Computed values

We ran r2SCAN on TiPd5P [#123] and found that its formation energy is -0.63 eV per atom.
When Sc4In2AsTe [#65] is calculated with HSE06, the formation energy is -0.75 eV per atom.
We ran HSE06 on MnAu4 [#12] (remark: not the ground state) and found that its formation energy is -0.23 eV per atom.
We ran MACE-MPA-0 (machine-learned potential) on Al3GaPSb3 [Amm2] and found that its formation energy is -0.21 eV per atom.
When In3Ga2AlP6 [#25] is calculated with PET-OMat-S (machine-learned potential), the formation energy is -0.34 eV per atom.
We ran r2SCAN on Ca6S5Se [#12] and found that its formation energy is -2.45 eV per atom.
When Cu2HgPbS2Te2 [#42] is calculated with LDA, the formation energy is -0.17 eV per atom.
When TaNb2Pd6Al3 [#65] is calculated with HSE06, the formation energy is -0.72 eV per atom.
We ran SevenNet-l3i5 (machine-learned potential) on HfCu4Pt [#216] and found that its formation energy is -0.38 eV per atom.
When Lu3AgO6 [#10] is calculated with rMS-RPBEl, the formation energy is -2.46 eV per atom.
We ran HSE06 on Zr3CuPd2Al3 [#189] (remark: doubtful: it includes the strain energy of another functional's geometry) and found that its formation energy is -0.73 eV per atom.
When TiAuAl [#194] is calculated with r2SCAN, the formation energy is -0.55 eV per atom.
When Lu4HfZrN6 [#12] is calculated with SevenNet-l3i5 (machine-learned potential), the formation energy is -1.87 eV per atom.
We ran LDA on BaBO3 [#1] and found that its formation energy is -2.73 eV per atom.
When Ca3Sn2PbSe6 [#12] is calculated with r2SCAN, the formation energy is -1.41 eV per atom.
We ran LDA on ZnCd3As4P4 [#1] and found that its formation energy is -0.05 eV per atom.
We ran WC on Nb3Ta4Mo [P4/mmm] (remark: doubtful: it includes the strain energy of another functional's geometry) and found that its formation energy is -0.04 eV per atom.
We ran LDA on CdZn3SeTeS2 [Pmm2] and found that its formation energy is -0.65 eV per atom.
We ran SCAN on CoCuIn3 [#156] (remark: doubtful: it includes the strain energy of another functional's geometry) and found that its formation energy is -0.01 eV per atom.
When VNiC [#189] is calculated with LDA (remark: doubtful: it includes the strain energy of another functional's geometry), the formation energy is -0.17 eV per atom.
When BaIr2O6 [#162] is calculated with PBEsol, the formation energy is -1.34 eV per atom.
When Nb5Ga [#10] is calculated with HSE06, the formation energy is -0.17 eV per atom.
We ran SCAN+rVV10 on LaY2HfO [P4/mmm] and found that its formation energy is -1.20 eV per atom.
We ran RPA@r2SCAN on In3BP3Sb [P3m1] and found that its formation energy is 0.15 eV per atom.
When InScB2Sb4 [#121] is calculated with revTPSS, the formation energy is 0.25 eV per atom.
When Cs2CaH2F2 [I4/mmm] is calculated with LDA (remark: doubtful: it includes the strain energy of another functional's geometry), the formation energy is -1.99 eV per atom.
When PbCdSTe [#160] is calculated with PET-MAD-S 1.6 (machine-learned potential), the formation energy is -0.53 eV per atom.
We ran HSE06 on Nb4Co3Ir [#139] and found that its formation energy is 0.08 eV per atom.
We ran BEEF-vdW on Cd3BiI3 [Pm] and found that its formation energy is -0.51 eV per atom.
When CaFe2HfO6 [R3] is calculated with MS-B86bl (remark: not the ground state), the formation energy is -2.17 eV per atom.
We ran PET-MAD-S 1.6 (machine-learned potential) on TiGa [#38] and found that its formation energy is -0.47 eV per atom.
We ran PET-OMAD-S (machine-learned potential) on ZrSc7Sb4 [I-42m] and found that its formation energy is -0.84 eV per atom.